Computed values

## Co_6/θ-TaN(0001):NH (1 ML, on the next N sites), lowest-energy non-flat-lying structure
DFT (PBEsol) results
remark: an idealized termination
closest Co···Co contact within the cluster: 2.12 Å
shortest distance to a surface N atom: 1.88 Å
Bader charge transfer from the cluster to the support (positive when the cluster loses electrons): 1.05 e
net Hirshfeld spin moment of the cluster: 7.1 μ_B
cluster–substrate binding energy excluding the relaxation of the detached cluster (positive = bound): 5.27 eV

## cobalt cluster containing 5 atoms, supported on ruthenium(0001), lowest-energy non-flat-lying structure
r²SCAN+rVV10 results
closest Co···Co contact within the cluster: 2.26 Å
shortest distance to a surface Ru atom: 2.44 Å
Bader charge transfer from the cluster to the support (positive when the cluster loses electrons): 0.58 e
net Hirshfeld spin moment of the cluster: 10.3 μ_B
cluster–substrate binding energy excluding the relaxation of the detached cluster (positive = bound): 10.80 eV

## Co_4 cluster on the clean Ti-terminated TiN(111) surface, lowest-energy 2D structure, lying flat
DFT (PBEsol) results
remark: the slab's magnetism may be an artefact
closest Co···Co contact within the cluster: 2.35 Å
shortest distance to a surface Ti atom: 2.31 Å
Bader charge transfer from the cluster to the support (positive when the cluster loses electrons): -2.58 e
net Hirshfeld spin moment of the cluster: 4.2 μ_B
cluster–substrate binding energy excluding the relaxation of the detached cluster (positive = bound): 12.80 eV

## a 3-atom Co cluster on Si(111), with one H on each top Si atom, lowest form found, including any reaction with the surface
r²SCAN+rVV10 results
remark: it reacts with the surface, and a lower structure may well be missing
closest Co···Co contact within the cluster: 2.54 Å
shortest distance to a surface H atom: 1.54 Å
net Hirshfeld spin moment of the cluster: 2.1 μ_B
cluster–substrate binding energy excluding the relaxation of the detached cluster (positive = bound): 7.46 eV